* Ca3Pd [Pnma]: r²SCAN elastic stiffness constant C44 8.5 GPa, elastic stiffness constant C55 17.7 GPa, elastic stiffness constant C66 19.8 GPa
* Ag2InMgTe4 [I-4]: r2SCAN+rVV10 elastic stiffness constant C11 48.1 GPa, elastic stiffness constant C12 40.9 GPa, elastic stiffness constant C13 41.1 GPa, elastic stiffness constant C33 50.8 GPa, elastic stiffness constant C44 11.1 GPa, elastic stiffness constant C66 9.9 GPa
* caesium hydrogen sulphate [P2_1/m]: r²SCAN elastic stiffness constant C46 -5.7 GPa
* In2PtRh [P4/mmm]: r²SCAN (remark: elastically unstable) elastic stiffness constant C11 179 GPa, elastic stiffness constant C12 184 GPa, elastic stiffness constant C13 128 GPa, elastic stiffness constant C33 262 GPa, elastic stiffness constant C44 63.8 GPa, elastic stiffness constant C66 72.0 GPa
* calcium closo-dodecaborate [C2/c]: r²SCAN (remark: elastically unstable) elastic stiffness constant C11 47.9 GPa, elastic stiffness constant C12 21.9 GPa, elastic stiffness constant C13 12.6 GPa, elastic stiffness constant C22 58.3 GPa, elastic stiffness constant C23 6.9 GPa, elastic stiffness constant C33 30.2 GPa
* RhRu5Ta6 [C2/m]: r²SCAN elastic stiffness constant C44 85.5 GPa, elastic stiffness constant C55 94.1 GPa, elastic stiffness constant C66 115 GPa, elastic stiffness constant C15 -17.8 GPa, elastic stiffness constant C25 23.6 GPa, elastic stiffness constant C35 -7.2 GPa
* La3Si5 [P-62c]: r²SCAN elastic stiffness constant C11 141 GPa, elastic stiffness constant C12 27.7 GPa, elastic stiffness constant C13 53.4 GPa, elastic stiffness constant C33 144 GPa, elastic stiffness constant C44 62.0 GPa
* LiH2PO3 [Pna21]: r²SCAN elastic stiffness constant C11 71.1 GPa, elastic stiffness constant C12 18.5 GPa, elastic stiffness constant C13 18.0 GPa, elastic stiffness constant C22 41.2 GPa, elastic stiffness constant C23 22.4 GPa, elastic stiffness constant C33 50.7 GPa
* AuCrTi2 [P4/mmm]: r²SCAN elastic stiffness constant C11 206 GPa, elastic stiffness constant C12 99.3 GPa, elastic stiffness constant C13 115 GPa, elastic stiffness constant C33 175 GPa, elastic stiffness constant C44 63.5 GPa, elastic stiffness constant C66 50.2 GPa
* TiNbMoRh [P4mm]: r²SCAN elastic stiffness constant C11 340 GPa, elastic stiffness constant C12 163 GPa, elastic stiffness constant C13 130 GPa, elastic stiffness constant C33 362 GPa, elastic stiffness constant C44 44.5 GPa, elastic stiffness constant C66 54.8 GPa
* CuMn4N2Zn [Amm2]: r²SCAN elastic stiffness constant C11 231 GPa, elastic stiffness constant C12 54.3 GPa, elastic stiffness constant C13 50.3 GPa, elastic stiffness constant C22 226 GPa, elastic stiffness constant C23 57.1 GPa, elastic stiffness constant C33 226 GPa
* FO4PW [C2/c]: r2SCAN+U elastic stiffness constant C46 7.3 GPa
* Cu3PtSr4 [Pmm2]: r²SCAN elastic stiffness constant C11 58.9 GPa, elastic stiffness constant C12 23.8 GPa, elastic stiffness constant C13 24.2 GPa, elastic stiffness constant C22 65.7 GPa, elastic stiffness constant C23 24.1 GPa, elastic stiffness constant C33 42.9 GPa
* Y5Rh4Ir [P4/mmm]: r²SCAN elastic stiffness constant C11 150 GPa, elastic stiffness constant C12 112 GPa, elastic stiffness constant C13 100 GPa, elastic stiffness constant C33 159 GPa, elastic stiffness constant C44 40.4 GPa, elastic stiffness constant C66 42.3 GPa
* C13H14FIN2 [P-1]: r2SCAN+rVV10 elastic stiffness constant C11 25.3 GPa, elastic stiffness constant C12 3.8 GPa, elastic stiffness constant C13 14.2 GPa, elastic stiffness constant C22 19.2 GPa, elastic stiffness constant C23 4.5 GPa, elastic stiffness constant C33 19.7 GPa
* Al10Rh2Sr [Cmcm]: r²SCAN elastic stiffness constant C44 76.5 GPa, elastic stiffness constant C55 80.0 GPa, elastic stiffness constant C66 71.1 GPa
* HfPd5Pt6 [P2/m]: r²SCAN elastic stiffness constant C11 327 GPa, elastic stiffness constant C12 171 GPa, elastic stiffness constant C13 177 GPa, elastic stiffness constant C22 349 GPa, elastic stiffness constant C23 150 GPa, elastic stiffness constant C33 356 GPa
* Au2SbY [I4/mmm]: r²SCAN elastic stiffness constant C11 120 GPa, elastic stiffness constant C12 78.2 GPa, elastic stiffness constant C13 85.9 GPa, elastic stiffness constant C33 116 GPa, elastic stiffness constant C44 25.1 GPa, elastic stiffness constant C66 28.1 GPa
* MgTe2Zr6 [P-62m]: r²SCAN elastic stiffness constant C11 170 GPa, elastic stiffness constant C12 87.5 GPa, elastic stiffness constant C13 74.1 GPa, elastic stiffness constant C33 136 GPa, elastic stiffness constant C44 51.4 GPa
* Cl6LaPbRb [P-31c]: r2SCAN+rVV10 elastic stiffness constant C11 29.5 GPa, elastic stiffness constant C12 20.8 GPa, elastic stiffness constant C13 11.5 GPa, elastic stiffness constant C33 12.5 GPa, elastic stiffness constant C44 5.8 GPa, elastic stiffness constant C15 2.7 GPa
* AuGaSr [Imm2]: r²SCAN elastic stiffness constant C11 102 GPa, elastic stiffness constant C12 37.6 GPa, elastic stiffness constant C13 63.6 GPa, elastic stiffness constant C22 63.3 GPa, elastic stiffness constant C23 26.9 GPa, elastic stiffness constant C33 83.9 GPa
* LaNiSi [I4_1md]: r²SCAN elastic stiffness constant C11 141 GPa, elastic stiffness constant C12 74.8 GPa, elastic stiffness constant C13 71.7 GPa, elastic stiffness constant C33 152 GPa, elastic stiffness constant C44 29.4 GPa, elastic stiffness constant C66 42.5 GPa
* La6Y5Mg [Immm]: r²SCAN elastic stiffness constant C11 50.3 GPa, elastic stiffness constant C12 30.1 GPa, elastic stiffness constant C13 10.9 GPa, elastic stiffness constant C22 40.5 GPa, elastic stiffness constant C23 27.1 GPa, elastic stiffness constant C33 53.1 GPa
* C11H9ClCuN9 [P2_1/m]: r2SCAN+rVV10 elastic stiffness constant C46 -10.0 GPa
* CrRhTi2 [P4/mmm]: r²SCAN elastic stiffness constant C11 254 GPa, elastic stiffness constant C12 137 GPa, elastic stiffness constant C13 110 GPa, elastic stiffness constant C33 289 GPa, elastic stiffness constant C44 69.9 GPa, elastic stiffness constant C66 110 GPa
* Br2NbSe2 [C2/m]: r2SCAN+rVV10 elastic stiffness constant C11 72.7 GPa, elastic stiffness constant C12 34.1 GPa, elastic stiffness constant C13 5.5 GPa, elastic stiffness constant C22 93.8 GPa, elastic stiffness constant C23 9.8 GPa, elastic stiffness constant C33 28.7 GPa
* Bi6RuO12 [P-1]: r²SCAN elastic stiffness constant C24 15.6 GPa, elastic stiffness constant C25 3.4 GPa, elastic stiffness constant C26 -7.7 GPa, elastic stiffness constant C34 0.8 GPa, elastic stiffness constant C35 12.4 GPa, elastic stiffness constant C36 17.6 GPa
* Na4(SeO4)2·3H2O [Fdd2]: r²SCAN elastic stiffness constant C44 25.5 GPa, elastic stiffness constant C55 18.6 GPa, elastic stiffness constant C66 20.5 GPa
* SrCaN2 [C2/m]: r²SCAN elastic stiffness constant C44 37.0 GPa, elastic stiffness constant C55 34.0 GPa, elastic stiffness constant C66 29.9 GPa, elastic stiffness constant C15 11.1 GPa, elastic stiffness constant C25 -2.7 GPa, elastic stiffness constant C35 14.5 GPa
* N2S3Sm4 [C2/m]: r²SCAN elastic stiffness constant C44 45.8 GPa, elastic stiffness constant C55 28.0 GPa, elastic stiffness constant C66 59.4 GPa, elastic stiffness constant C15 -16.5 GPa, elastic stiffness constant C25 -9.6 GPa, elastic stiffness constant C35 -4.8 GPa
* TaO2 [I41/a]: r²SCAN elastic stiffness constant C16 -6.2 GPa
* AgLa5Mg4 [P4/mmm]: r²SCAN elastic stiffness constant C11 53.1 GPa, elastic stiffness constant C12 31.5 GPa, elastic stiffness constant C13 30.8 GPa, elastic stiffness constant C33 46.1 GPa, elastic stiffness constant C44 30.1 GPa, elastic stiffness constant C66 36.2 GPa